First-principles data

When the (11-20) O2RbSc surface (P6_3/mmc) (film thickness 8.2 Å) is calculated with r2SCAN (remark: doubtful: it includes the strain energy of another functional's geometry), the surface energy is 0.88 J/m².
When Ga2NP (P3m1) is calculated with PBEsol+D3, the density of states within about 0.2 eV of the Fermi level is 0.082 states/eV per atom.